DFT results

| formula | system | theory | remark | equilibrium charge state for EF = E_VBM of 4H-SiC [e] | thermodynamically stable charge state with the Fermi level at the 4H-SiC CBM [e] |
|---|---|---|---|---|---|
| Si DB backed by three C atoms near the interface of SiO2 with the polar faces of 4H-SiC, interface model 2 | 0.8 Å into the 4H-SiC from its (0001) silicon-face interface with SiO2 (interface 1) | HISS | one site in one model; shallow levels aren't counted | 1 | -1 |
| threefold-coordinated C atom with one dangling bond and three Si neighbours, near the interface between Al2O3 and 4H-SiC(0001) | 1.0 Å into the 4H-SiC from its (000-1) carbon-face interface with Al2O3 (interface 2) | TASK | one site in one model; shallow levels aren't counted | 0.00 | -1 |